* MgBeSi2Sb4 (I-4): DFT-r2SCAN κL along a at room temperature (BTE, r2SCAN) 23.07 W/mK, κL along b at room temperature (r2SCAN, phonon BTE) 23.07 W/mK, lattice thermal conductivity along the c axis at room temperature (BTE, r2SCAN) 21.07 W/mK, phonon mean free path at 50% cumulative lattice thermal conductivity at room temperature (BTE, r2SCAN) 238.8 nm, mean κ_lat at room temperature with no phonon–isotope scattering (r2SCAN phonon BTE) 23.03 W/mK, r2SCAN BTE 4ph share of heat-carrying phonon scattering at room temperature 14.0 %
* Al2Sn2S5 (Pna2_1): DFT-r2SCAN κL along a at room temperature (BTE, r2SCAN) 1.33 W/mK, κL along b at room temperature (r2SCAN, phonon BTE) 1.70 W/mK, lattice thermal conductivity along the c axis at room temperature (BTE, r2SCAN) 1.40 W/mK, phonon mean free path at 50% cumulative lattice thermal conductivity at room temperature (BTE, r2SCAN) 37.6 nm, mean κ_lat at room temperature with no phonon–isotope scattering (r2SCAN phonon BTE) 1.49 W/mK, r2SCAN BTE 4ph share of heat-carrying phonon scattering at room temperature 10.1 %
* Al2GeTe (I-42d): r2SCAN+rVV10 κL along a at room temperature (BTE, r2SCAN) 24.13 W/mK, κL along b at room temperature (r2SCAN, phonon BTE) 24.13 W/mK, lattice thermal conductivity along the c axis at room temperature (BTE, r2SCAN) 21.68 W/mK, phonon mean free path at 50% cumulative lattice thermal conductivity at room temperature (BTE, r2SCAN) 375.8 nm, mean κ_lat at room temperature with no phonon–isotope scattering (r2SCAN phonon BTE) 24.57 W/mK, r2SCAN BTE 4ph share of heat-carrying phonon scattering at room temperature 9.6 %
* GeSiS4 (I-4): DFT-r2SCAN κL along a at room temperature (BTE, r2SCAN) 8.42 W/mK, κL along b at room temperature (r2SCAN, phonon BTE) 8.42 W/mK, lattice thermal conductivity along the c axis at room temperature (BTE, r2SCAN) 11.35 W/mK, phonon mean free path at 50% cumulative lattice thermal conductivity at room temperature (BTE, r2SCAN) 50.9 nm, mean κ_lat at room temperature with no phonon–isotope scattering (r2SCAN phonon BTE) 9.61 W/mK, r2SCAN BTE 4ph share of heat-carrying phonon scattering at room temperature 10.0 %